Crystal	Symmetry	Case	Functional	Result
double perovskite Ba₂MnMoO₆	-	-	r2SCAN+U and HSE06	electronic contribution to the dielectric constant 4.71; ionic dielectric constant ε_ion 35.3; index of refraction (n) 2.17; birefringence Δn 0.000; normal-incidence reflectance below the band gap 0.136; αe 18.2 Å³ per formula unit
silver phosphide (Ag₃P₁₁)	Cm, monoclinic	at 600 K	r2SCAN	cubic-to-harmonic force ratio in percent at classical thermal displacements 25; percentage contribution of four-phonon processes to the scattering of heat-carrying phonons 14; percentage contribution of tunneling to thermal conductivity 18